* triclinic RbAg2VBr6 (space group P1, no. 1): r2SCAN+U+rVV10 shifted to the HSE06 gap refractive index at 589 nm (nearly perpendicular to the ab plane) 1.93, refractive index at 589 nm (at 13° from a) 2.02, refractive index at 589 nm (at 19° from b) 2.13
* monoclinic CsCuPS3 (space group P21/c, no. 14): r2SCAN+rVV10 shifted to the HSE06 gap refractive index at 589 nm (at 29° from c) 2.16, refractive index at 589 nm (along b) 2.22, refractive index at 589 nm (at 42° from a) 2.41
* La4FeO8 (space group Cmmm): r2SCAN+U shifted to the HSE06 gap refractive index at 589 nm (along a) 2.31, refractive index at 589 nm (along b) 2.27, refractive index at 589 nm (along c) 2.30
* tetragonal La2ZrN2Se2 (space group I4/mmm, no. 139): r2SCAN shifted to the HSE06 gap refractive index at 589 nm (across c) 3.06, refractive index at 589 nm (along c) 3.22
* monoclinic Zn2NiTeO6 (space group C2/c, no. 15): r2SCAN+U shifted to the HSE06 gap refractive index at 589 nm (at 39° from a) 2.05, refractive index at 589 nm (at 18° from c) 2.08, refractive index at 589 nm (along b) 2.09
* trigonal BaMgSbH (space group P3m1, no. 156): r2SCAN+rVV10 shifted to the HSE06 gap refractive index at 589 nm (across c) 3.30, refractive index at 589 nm (along c) 3.08
* orthorhombic Rb2CrSe2 (space group Ibam, no. 72): r2SCAN+rVV10 shifted to the HSE06 gap refractive index at 589 nm (along a) 2.10, refractive index at 589 nm (along b) 2.30, refractive index at 589 nm (along c) 2.29
* tetragonal CdZnGe2P4 (space group I-4, no. 82): r2SCAN shifted to the HSE06 gap refractive index at 589 nm (across c) 3.69, refractive index at 589 nm (along c) 3.77